First-principles data

wurtzite GaN (P63mc), As on N's site next to B on Ga's site, charge +1, spin 1/2, about Cs symmetry, nucleus: Ga with 4 N at 1.93 to 2.01 Å, 4.77 Å from the atom with the most spin, mean of 2 alike by DD-PBE0 on HSE06 geometries -> quadrupole coupling eQVzz/h of ⁶⁹Ga 18.2 MHz, net spin on the atom (in its Voronoi cell) 0.010 electrons